When TiZr2N3(001) (I4/mmm, No. 139) (6.8 Å film) is calculated with PBE, the specific surface energy is 1.13 J/m^2. When GaScO3 (R3c, No. 161) is calculated with MACE-MPA-0 (machine-learned potential), the Sc2O3–Ga2O3 mixing energy (R-3c endmembers as reference) is 24.39 meV atom⁻¹. When CuAu4(10-11) (R-3m, No. 166) (10.1 Å film) is calculated with PBE, the specific surface energy is 0.91 J/m^2. Experimentally, Cu0.2Au0.8 (alloy) has a mean surface energy of 1.14 J/m² (1123 K). We ran PBEsol on KSbS2 (C2/c, No. 15) and found that its average volume per atom is 28.7 A^3/atom. We ran PBE on chalcopyrite silver aluminium diselenide and found that its formation enthalpy is -0.62 eV/atom. When TiBrCl(100) (P4/nmm, No. 129) (6.9 Å film) is calculated with PBE, the maximum atom-resolved spin moment is 1.654 Bohr magnetons. We ran PW91 on ZrO2 (Pca21) (remark: doubtful: it includes the strain energy of another functional's geometry) and found that its formation enthalpy is -3.51 eV/atom. In experiments on ZrO2 (monoclinic, P21/c), the formation enthalpy is -1100 kJ/mol (298 K). When substitutional arsenic on the phosphorus site (3-fold site) in Al5BN4P2 (P3m1, No. 156) (1 in 8) is calculated with SevenNet-0 (machine-learned potential), the substitution energy E_sub is 0.75 eV. We ran PBE+D3(BJ) on a two-dimensional structure of SiSSe (P3m1, No. 156) (5 layers) and found that its energy of cleavage is 0.40 J/m^2. When substitutional yttrium on the hafnium site (next to 4 C and 2 N) in Hf4C3N (Pm-3m, No. 221) (6.25% Y) is calculated with LAK, the electronic density of states near the Fermi level (within about 0.4 eV) is 0.156 states/eV per atom. When epsilon-elemental iron(0001) (7.7 Å film) is calculated with rSCAN (remark: doubtful), the work function φ is 5.30 eV. When Fe (α) is measured, the work function is 4.5 eV (polycrystal, from Richardson plot, thermionic emission). We ran PBEsol on PdNi (C2/m) and found that its cell parameter a is 8.775 Å, its lattice parameter b is 2.661 Å, its lattice constant c is 4.440 Å, its D_calc is 10.87 g cm⁻³, its nearest-neighbor distance averaged over all atoms is 2.510 Å and its conventional unit cell angle β is 103.3 °.